First-principles data

compound  system  functional  remark  result
dissociation of adsorbed SiHBr3 into adsorbed SiBr3 and H on Mo/Si-terminated tetragonal MoSi2(110)  -  harmonic transition-state theory on RPBE//rev-vdW-DF2  it probably has a faster way to split; the saddle is mainly another motion than the bond's breaking  base-10 logarithm of the forward reaction rate constant in s⁻¹ at 200 °C 11.9; base-10 logarithm of the forward reaction rate constant in s⁻¹ at 300 °C 12.0; base-10 logarithm of the forward reaction rate constant in s⁻¹ at 400 °C 12.0; log10 k_b (s⁻¹ per site, unit coverages) at 300 °C 9.8; log10 of the reactive sticking probability at 300 °C 0.0
bare θ-TaN(0001), ending in Ta  C atom (in C2H6Si; bonded to 3 H and Si, and to Ta of the surface) of reacted SiMe3Cl (split into C2H6Si (on Ta), CH3 (on Ta) and Cl (on Ta)), coverage 1.12 per nm²  r2SCAN on r2SCAN+rVV10 geometries  the surface is metastable, as it has a lower form; other products may be lower  atoms-in-molecules (AIM) charge on C in the ground state -0.76 e; atoms-in-molecules (AIM) charge on C with the core vacancy present and its charge counted -1.42 e; number of electrons gained by the adsorbate on core-hole formation from Bader analysis, which overestimates the charge transfer 0.71
HfOF2 in the amorphous phase  reaction HfI4* → Hf vacancy + HfI4(g) at a top Hf atom (originally bonded to 6 F), 1.39 nm² surface cell  RPBE//r2SCAN+rVV10  not checked against measurements; a state may be metastable; one site of one small amorphous model  desorption energy of the volatile etch product -0.92 eV
silanol-terminated alpha-quartz SiO2(0001) (9.7 OH nm⁻², all geminal)  ordered monolayer of the silanetriol C6H3F5O3Si (O-H* + R-Si(OH)3 → O-Si(OH)2R* + H2O, R = pentafluorophenyl), surface density 3.25 molecules per nm², 2 in each cell  r2SCAN+rVV10 on rev-vdW-DF2 geometries  not checked against measurements; the silanes aren't cross-linked; includes a rearrangement of the surface  monolayer formation energy per molecule from the uncoated substrate and the vapor (negative values favorable) -0.73 eV